Simulation summary

CrAu5 (P2/m) | MACE-MPA-0 (machine-learned potential) (remark: not the ground state) | frequency of the lowest Γ-point optical mode (negative values denote imaginary frequencies) 64.18 cm^-1
ordered Ga<sub>0.5</sub>Al<sub>0.5</sub>P (Cm), on the lattice of GaAlAs2 | GGA-PBEsol | frequency of the lowest Γ-point optical mode (negative values denote imaginary frequencies) 88.34 cm^-1
YScGa2N4 (C2/m), on the lattice of YScIn2N4 | GGA-PBEsol | frequency of the lowest Γ-point optical mode (negative values denote imaginary frequencies) -72.36 cm^-1 | average high-frequency dielectric constant 10.07 | mean long-wavelength refractive index 3.173
Nb4B2SnSb (P-6m2) | GGA-PBEsol | frequency of the lowest Γ-point optical mode (negative values denote imaginary frequencies) 88.08 cm^-1 | e-ph resistivity at 300 K (I ∥ ab) 21.04 uOhm cm | phonon-limited electrical resistivity ρ<sub>c</sub> at 300 K 23.64 uOhm cm | λ 0.246 | electron MFP at 300 K 11.93 nm
NaSbTi<sub>2</sub>O<sub>6</sub> (C2/m) | MACE-MPA-0 (machine-learned potential) | frequency of the lowest Γ-point optical mode (negative values denote imaginary frequencies) -155.2 cm^-1
ordered Si<sub>0.125</sub>Ge<sub>0.875</sub> (P-4m2), at 8 GPa | GFN1-xTB (tight binding) | frequency of the lowest Γ-point optical mode (negative values denote imaginary frequencies) -35.94 cm^-1
1T-NbSe2 (P-3m1), at 4 GPa | rVV10 | frequency of the lowest Γ-point optical mode (negative values denote imaginary frequencies) 148.0 cm^-1
SrCaPtAu (F-43m) | HSE | frequency of the lowest Γ-point optical mode (negative values denote imaginary frequencies) 44.98 cm^-1